First-principles data

Q: What does DFT-LDA give for La2Ir2Si [#15]?
A: The net moment is 0.00 μB/atom.

Q: What does DFT (r2SCAN) give for CoNiGa2 [#225]?
A: The net moment is 0.34 μB/atom.

Q: What does DFT (r2SCAN) give for Nb5Ga [Cmmm]?
A: The net moment is 0.00 μB/atom.

Q: What does DFT (r2SCAN) give for Y4C7 [#14]?
A: The net moment is 0.00 μB/atom.

Q: What does OFR2 give for Fe7Co2 [#164]?
A: The net moment is 2.33 μB/atom.

Q: What does r²SCANh give for Mg2ZnO3 [#164]?
A: The net moment is 0.00 μB/atom.

Task: estimate the r²SCAN+rVV10 result for DyAgTe2 [P-421m] (remark: 4f moments left out).
Answer: net moment 0.00 μB/atom

Task: estimate the DFT (r2SCAN) result for CeGa2Al2 [I4/mmm] (remark: the magnetic order is undecided).
Answer: net moment 0.24 μB/atom

Task: estimate the DFT (r2SCAN) result for FeGaAl [Pmmm].
Answer: net moment 0.00 μB/atom

Q: What does DFT (r2SCAN) give for CuHf15O32 [#1] (remark: the magnetic order is undecided)?
A: The net moment is 0.06 μB/atom.

Task: estimate the r²SCAN+U result for La2NiO4 [P42/ncm].
Answer: net moment 0.00 μB/atom

Q: What does r²SCAN+rVV10 give for Sr2P2O7 [Pnma]?
A: The net moment is 0.00 μB/atom.

Q: What does DFT (r2SCAN) give for Y27ZnB53 [#187]?
A: The net moment is 0.00 μB/atom.

Task: estimate the r²SCAN+rVV10 result for Zn2SnGeN4 [#7].
Answer: net moment 0.00 μB/atom

Task: estimate the DFT (r2SCAN) result for Rb3AgSi4 [#59].
Answer: net moment 0.00 μB/atom

Task: estimate the DFT (r2SCAN) result for Sr2PoO [#166].
Answer: net moment 0.00 μB/atom

Task: estimate the DFT (r2SCAN) result for CeRhIn [#189] (remark: the magnetic order is undecided).
Answer: net moment 0.31 μB/atom

Q: What does r²SCAN+rVV10 give for KBiTe2 [#166]?
A: The net moment is 0.00 μB/atom.

Q: What does r²SCANh give for Li15TlTa16O48 [#2]?
A: The net moment is 0.00 μB/atom.

Task: estimate the r²SCAN+rVV10 result for Tl3Sb2Cl9 [#62].
Answer: net moment 0.00 μB/atom

Q: What does DFT-LDA give for YNi4As2 [#136]?
A: The net moment is 0.00 μB/atom.

Q: What does DFT (r2SCAN) give for TiPt6Ga [P4/mmm]?
A: The net moment is 0.00 μB/atom.

Q: What does DFT (r2SCAN) give for VReO4 [C2/m]?
A: The net moment is 0.00 μB/atom.

Q: What does r²SCAN+rVV10 give for PtIrTe3 [#166]?
A: The net moment is 0.00 μB/atom.